ZrTi2VS8 (P2/m) | SevenNet-0 (machine-learned potential) | ΔE_f: -1.10 eV atom⁻¹
TiTa2IrCo8 (Cm), -2% (001) biaxial strain | PET-OMat-S (machine-learned potential) | strain energy E_s: 16.22 meV per atom | ⟨σ_∥⟩ (tension positive): -11.29 GPa
RuSbAs (Pmn21) | PET-OMat-S (machine-learned potential) | isotropic shear modulus μ (Hill approximation): 77.86 GPa | Young's modulus (Voigt–Reuss–Hill average): 194.0 GPa
HfSn2S4Se2, 2D sheet, ε_biax = +1.2% in plane | DFT (PBEsol) (remark: doubtful) | valence band maximum below the vacuum level: 6.50 eV